Simulation summary

crystal & space group & system & functional & remark & result \\
\hline
Cs3ClI2 & P-3m1, No. 164 & - & HSE06 & - & calculated smallest valence-to-conduction band gap at the same k-point 4.896 eV \\
MoPdSe4 & P2_1/c, No. 14 & - & r2SCAN & - & bulk modulus B 107 GPa \\
Ca2SrTi2O7 & I4/mmm, No. 139 & - & BEEF-vdW & - & calculated band-gap energy 1.82 eV \\
TbRu2B2 & I4/mmm, No. 139 & fixed TbFe2B2 cell & HSE06 & - & calculated band-gap energy 0.00 eV \\
Mn2IrIn & F-43m & - & PBEsol & not the ground state & calculated band-gap energy 0.00 eV \\
BaAg2SiS3Se & P1, No. 1 & - & HISS & doubtful; without LO-TO splitting & ω_max(Γ) 540 cm⁻¹ \\
Cr3FeAl4 & P4/mmm & - & PBEsol & not the ground state & calculated band-gap energy 0.00 eV \\
ScInPbCl6 & P312, No. 149 & fixed ScInPbBr6 cell & HSE06 & - & average distance from each atom to its closest neighbor 2.687 Å; mean first-shell distance ⟨R⟩ for the Cl site 2.530 Å \\
K2Po & I4/mmm & - & PBEsol & - & mean clamped-ion dielectric constant 3.962; directionally averaged long-wavelength refractive index 1.991; signed birefringence (nε − nω) 0.001 \\
CsAlC2O6 & R-3, No. 148 & - & r2SCAN & - & atomic volume 13.1 Å³/atom \\
Sc2Mn3Sn & C2/m, No. 12 & - & HSE06 & - & average DOS within approximately ±0.4 eV of the Fermi level 0.476 states/eV per atom; degree of spin polarisation around EF -37.15 %; largest local magnetic moment (spin contribution) 4.320 μB \\
V2CPb & P63/mmc & - & PET-OMat-S (machine-learned potential) & - & ΔEf -0.21 eV atom⁻¹ \\
Zr4TiHfN6 & P3m1, No. 156 & - & LDA+SOC & - & average DOS within approximately ±0.4 eV of the Fermi level 0.334 states/eV per atom \\
HfZr2Al & I4/mmm, No. 139 & - & PET-MAD-S 1.6 (machine-learned potential) & - & ΔEf -0.24 eV atom⁻¹ \\
Ca2Rh3Co2B4 & Fmmm, No. 69 & - & SevenNet-0 (machine-learned potential) & - & ΔEf -0.55 eV atom⁻¹ \\
Ca4As2BrI & R-3m, No. 166 & - & LDA & - & elastic Debye temperature θD 274.4 K \\